## Li6Ho(BO3)3 (space group P21/c), F on O's site, site 4e at 0.41 0.55 0.32, in the growth that favours it most
r²SCAN with HSE06 band edges results
formation energy at the VBM for charge state +1: -2.25 eV
formation energy at the VBM for charge state 0: 2.79 eV
formation energy at the VBM for charge state -1: 7.56 eV

## Sr2Hf3O8 (space group No. 12), point defect Tm(Sr)
r²SCAN with HSE06 band edges results
remark: further charges may be stable
free-to-bound emission linewidth at 300 K (hole capture in charge state 0): 0.68 eV

## AgGaGeS4 (space group No. 82), point defect Fe(Ga), in the growth that favours it most
r²SCAN with HSE06 band edges results
remark: further charges may be stable
defect formation energy E^f for a mid-gap Fermi level: 0.30 eV

## (100) L21 Ni2ZnGe surface, outermost layer a half layer of ZnGe, subsurface 2 Ni
r²SCAN results
outward relaxation of surface Zn atoms relative to the slab center: -0.10 Å
outward relaxation of surface Ge atoms relative to the slab center: -0.10 Å

## ordered GaAs0.25P0.75 (space group No. 215), point defect C(P)
r²SCAN with HSE06 band edges results
transition level ε(0/−1) measured from the VBM: 0.05 eV
transition level ε(0/−1) measured down from the CBM: 1.89 eV

## InAl3P4 (space group P-43m), P on In's site
DD-RSH-CAM results
transition level ε(+2/+1) measured from the VBM: 1.42 eV
transition level ε(+2/+1) measured down from the CBM: 1.14 eV
transition level ε(+1/0) measured from the VBM: 1.75 eV
transition level ε(+1/0) measured down from the CBM: 0.81 eV
transition level ε(0/−1) measured from the VBM: 2.27 eV
transition level ε(0/−1) measured down from the CBM: 0.29 eV

## rutile SnO2, Ga(Sn)-Ga(Sn)
HSE06 results
E_b ((Ga(Sn)–Ga(Sn))[0] formed from Ga(Sn)[0] + Ga(Sn)[0], positive if bound): 0.34 eV
E_b ((Ga(Sn)–Ga(Sn))[−1] formed from Ga(Sn)[−1] + Ga(Sn)[0], positive if bound): 0.38 eV
E_b ((Ga(Sn)–Ga(Sn))[−2] formed from Ga(Sn)[−1] + Ga(Sn)[−1], positive if bound): -0.38 eV

## (010) Pr5Ni6In11 surface (space group No. 65), outermost layer In, subsurface 2 Pr
r²SCAN results
electron work function: 3.40 eV

## Sc4MgPd5 (space group No. 123), neutral point defect Vac(Pd), site 2h at 0.5 0.5 0.1, Pd-rich
r²SCAN results
energy of formation: 1.91 eV

## (100) Pb4ZrTi3O12 surface (space group No. 107), outermost layer Pb4O4, subsurface ZrTi3O8, from the bulk band edges
r²SCAN results
electron affinity: 2.45 eV

## AgVO3·H2O (space group No. 62), point defect C(O), site 4c at 0.12 0.25 0.95
r²SCAN+rVV10 with HSE06 band edges results
transition level ε(+2/+1) measured from the VBM: 1.31 eV
transition level ε(+2/+1) measured down from the CBM: 2.02 eV
transition level ε(+1/0) measured from the VBM: 1.59 eV
transition level ε(+1/0) measured down from the CBM: 1.74 eV
transition level ε(0/−1) measured from the VBM: 1.90 eV
transition level ε(0/−1) measured down from the CBM: 1.44 eV

## (10-17) Zn2ScSbO6 surface (space group No. 146), outermost layer O (out of ScO), subsurface Zn and O and, on the other side, outermost layer O, subsurface Sc (out of ScO) and O
r²SCAN results
surface energy γ̄ (mean of top and bottom surfaces): 1.47 J m⁻²
mean tensile surface stress τ (in-plane average): 0.2 N/m